Calculated properties

Q: What does DFT-r2SCAN give for Ti4Cr2Zn3C3 (titanium chromium zinc carbide) in C2/c?
A: The formation energy is -0.4 eV per atom.

Q: What does r²SCAN+rVV10 give for InF in Pnma?
A: The formation energy is -1.8 eV per atom.

Q: What does DFT-r2SCAN give for HfPd4Al5 intermetallic in P4/mmm?
A: The formation energy is -0.8 eV per atom.

Task: estimate the r²SCAN+rVV10 result for RbK2Na2As4 (rubidium potassium sodium arsenide) in C2/m.
Answer: formation energy -0.6 eV per atom

Task: estimate the DFT-r2SCAN result for Na4BiNp3S8 in R-3m.
Answer: formation energy -1.7 eV per atom

Task: estimate the DFT-r2SCAN result for Ho2Ni12As7 in P-6.
Answer: formation energy -0.6 eV per atom

Q: What does DFT-r2SCAN give for MgNiAl4 intermetallic in Cmcm?
A: The formation energy is -0.3 eV per atom.

Q: What does DFT-r2SCAN give for CrPd in Pnma?
A: The formation energy is -0.1 eV per atom.